An Ag substitutional on Pt in Pd2PtRu3Si3 (space group Pm) (1 in every 4 substituted) was studied in r²SCAN, where its a equals 6.108 Å, its cell length b equals 3.762 Å, its c lattice constant equals 6.127 Å, its ⟨d⟩ from the doped site to its 12 NNs equals 2.754 Å and its ΔV_atom/V_atom equals 0.441 %.

Li substituting for Cu in Zr4CuAs (space group P4/mcc) (1 in 4) was studied in r²SCAN, where its a equals 6.562 Å, its c lattice constant equals 5.478 Å, its ⟨d⟩ from the doped site to its 10 NNs equals 2.844 Å and its ΔV_atom/V_atom equals 0.662 %.